compound & space group & functional & hole mass (harmonic mean over directions) [m_e] & energy of mixing from In3P2As and Al3P2As in the Cm structure [meV/atom] \\
\hline
AlIn2P2As & Cm & PBEsol & 0.204 & 10.71 \\